DFT results

| formula | system | theory | remark | smallest-magnitude principal value of the ⁶⁹Ga hyperfine tensor [MHz] | ⁶⁹Ga A-tensor eigenvalue of intermediate magnitude [MHz] | ⁶⁹Ga principal hyperfine coupling constant (largest in magnitude) [MHz] |
|---|---|---|---|---|---|---|
| wurtzite gallium(III) nitride | complex formed by F replacing N and B replacing Ga (FN–BGa), charge +1, spin 1/2, about C1 symmetry, nucleus: Ga with 4 N at 1.93 to 1.96 Å, 3.15 Å from the atom with the most spin | HSE06 hybrid DFT | this charge is never the stable one; the isotropic part lacks core polarization | 83.9 | 84.2 | 94.8 |